Relaxed structures from a DFT study of Y on Al's site next to interstitial N in AlN (P63mc)

They can include metastable forms, forms that only their symmetry keeps from distorting, and reference structures, such as a clean host or a free molecule. Many lattices were held, and may come from another functional. Learned potentials proposed many of the starting structures, and made any amorphous part.

A supercell with the defect (79 Al, 81 N and 1 Y atoms, charge +2, net moment 1 μB), relaxed in HSE06:
161
Lattice="-12.4285 0 0 6.2142 -5.3817 9.9579 -1.5536 13.4542 0" pbc="T T T"
Al -12.427 1.797 0.012
Al -6.216 1.795 0.001
Al -3.1 1.793 0.014
Al -10.877 4.484 0.011
Al -4.648 4.462 0.006
Al -1.552 4.485 0.02
Al -12.431 7.177 0.004
Al -3.105 12.561 0.005
N -7.735 10.144 1.062
N -6.208 6.949 1.794
N -4.48 9.97 1.805
N -10.879 -0.891 1.898
N -4.667 -0.9 1.909
N -1.533 -0.863 1.9
N -7.801 -0.842 1.897
N -9.346 1.802 1.894
N -6.216 1.779 1.903
N -3.09 1.794 1.916
N 0.006 1.809 1.916
N -7.786 4.441 1.894
N -4.636 4.429 1.909
N -10.879 4.485 1.914
N -1.55 4.488 1.926
N -9.304 7.198 1.892
N -3.11 7.177 1.907
N 0 7.179 1.917
N -10.952 9.877 1.879
N -1.54 9.88 1.886
N -8.302 10.183 2.113
Y -6.232 8.973 2.437
Al -10.881 0.897 2.486
Al -4.639 0.933 2.486
Al -1.534 0.909 2.491
Al -7.806 0.958 2.489
Al -9.336 3.576 2.487
Al -6.214 3.575 2.482
Al -3.085 3.577 2.51
Al -0.001 3.591 2.506
Al -7.774 6.206 2.483
Al -4.638 6.208 2.471
Al -10.886 6.256 2.481
Al -1.556 6.274 2.505
Al -3.055 8.984 2.478
Al -0.055 8.974 2.488
Al -10.901 11.678 2.496
Al -4.609 11.707 2.494
Al -1.551 11.669 2.482
Al -9.644 8.852 2.628
Al -6.25 -1.419 2.686
N -9.313 -1.796 4.394
N -3.112 -1.795 4.394
N 0.002 -1.799 4.383
N -7.767 0.895 4.386
N -4.666 0.887 4.381
N -1.549 0.889 4.387
N 1.562 0.889 4.384
N -9.317 3.585 4.383
N -6.217 3.58 4.378
N -3.096 3.59 4.431
N 0 3.592 4.428
N -7.763 6.282 4.382
N -4.677 6.286 4.371
N -1.555 6.276 4.429
N 1.569 6.292 4.377
N -9.335 8.969 4.44
N -3.117 8.984 4.38
N 0.002 8.981 4.384
N -6.216 -1.759 4.483
N -6.228 8.98 4.595
Al -7.803 -0.872 5.044
Al -4.631 -0.882 5.039
Al -1.544 -0.904 4.979
Al 1.55 -0.903 4.976
Al -9.322 1.793 4.974
Al -6.215 1.792 4.981
Al -3.106 1.772 4.958
Al 0.008 1.771 4.959
Al -7.764 4.478 4.97
Al -4.678 4.49 4.955
Al -1.547 4.481 5.006
Al 1.574 4.492 4.959
Al -9.308 7.157 5.014
Al -6.22 7.152 5.046
Al -3.132 7.191 4.953
Al 0.016 7.19 4.958
Al -4.642 9.886 5.049
Al -1.558 9.871 4.984
Al 1.527 9.886 5.03
Al -7.794 9.889 5.087
N -3.118 1.752 6.845
N -4.689 4.496 6.845
N -3.14 7.199 6.848
N 0.023 7.198 6.849
N -6.237 -3.574 6.946
N -3.1 -3.573 6.925
N 0.002 -3.596 6.882
N 3.108 -3.586 6.907
N -7.776 -0.891 6.917
N -4.659 -0.902 6.916
N -1.552 -0.915 6.874
N 1.561 -0.922 6.871
N 0.015 1.748 6.854
N -6.212 1.789 6.88
N 3.115 1.787 6.867
N -7.762 4.489 6.865
N 1.59 4.497 6.854
N -9.311 7.179 6.894
N -6.22 7.16 6.923
N -1.541 4.473 7.026
Al -1.558 0.874 7.439
Al 1.581 0.862 7.448
Al -3.204 3.525 7.367
Al 0.113 3.517 7.38
Al 3.137 3.577 7.445
Al -1.559 6.382 7.355
Al -6.221 -1.782 7.513
Al -3.102 -1.788 7.5
Al 0.004 -1.8 7.47
Al 3.107 -1.795 7.499
Al -7.766 0.903 7.488
Al -4.671 0.887 7.485
Al -6.227 3.584 7.458
Al -7.77 6.269 7.491
Al -4.666 6.277 7.475
Al 1.561 6.29 7.454
Al -6.218 8.971 7.475
Al -3.11 8.985 7.482
Al 0.003 8.982 7.483
Al 3.099 8.968 7.509
Al -1.542 4.457 9.167
N -1.57 0.883 9.333
N 1.59 0.86 9.339
N 0.075 3.531 9.301
N -3.16 3.555 9.26
N 3.138 3.571 9.335
N -1.568 6.346 9.262
N 1.546 6.295 9.345
N -4.665 -4.486 9.377
N -1.557 -4.474 9.375
N 1.555 -4.484 9.384
N 4.66 -4.486 9.394
N -6.215 -1.788 9.4
N -3.112 -1.789 9.386
N 0.003 -1.796 9.372
N 3.118 -1.804 9.388
N -4.662 0.898 9.386
N 4.668 0.894 9.384
N -6.216 3.583 9.356
N -7.773 6.274 9.381
N -4.654 6.275 9.374
Al 0.019 1.708 9.876
Al -3.103 1.793 9.924
Al -4.674 4.479 9.925
Al 1.619 4.503 9.884
Al 4.668 4.482 9.949
Al -3.122 7.2 9.939
Al -0.003 7.176 9.943
Al -3.12 -3.583 9.953
Al -1.556 -0.908 9.954
Al 3.115 1.787 9.95
Al -6.22 7.177 9.955
